{"compound": "a-W0.4Pb0.22Te0.38O2.18", "method": "r2SCAN+rVV10", "remark": "a learned potential made the glass", "mean Born effective charge of oxygen [e]": -2.07, "mean Born effective charge of lead [e]": 3.47, "mean Born effective charge of tellurium [e]": 4.42, "mean Born effective charge of tungsten [e]": 5.15}
{"compound": "a-Si0.77Zr0.23O2", "method": "r2SCAN+rVV10", "remark": "a learned potential made the glass", "mean Born effective charge of oxygen [e]": -1.81, "mean Born effective charge of silicon [e]": 3.38, "mean Born effective charge of zirconium [e]": 4.36}